Within LAK, CrB-type VB in Cmcm (DFT-r2SCAN optimised structure, c0 < a0 < b0) is found to have a ballistic-limit conductance per cross-sectional area, current crossing the (111) plane of 0.533 ×10¹⁵ S/m². Y2Ir3Si5 in Ibam (DFT-r2SCAN optimised structure, c0 < a0 < b0) was studied in r²SCAN, where its ballistic-limit conductance per cross-sectional area, current crossing the (111) plane equals 0.273 ×10¹⁵ S/m². NaAu2 in Fd-3m (r2SCAN structure) was studied in HSE06, where its ballistic-limit conductance per cross-sectional area, current crossing the (001) plane equals 0.483 ×10¹⁵ S/m², its ballistic-limit conductance per cross-sectional area, current crossing the (110) plane equals 0.481 ×10¹⁵ S/m² and its ballistic-limit conductance per cross-sectional area, current crossing the (111) plane equals 0.458 ×10¹⁵ S/m². Within LAK, PtSn4-type IrSn4 (DFT-r2SCAN optimised structure, c0 < a0 < b0) is found to have a ballistic-limit conductance per cross-sectional area, current crossing the (111) plane of 0.386 ×10¹⁵ S/m².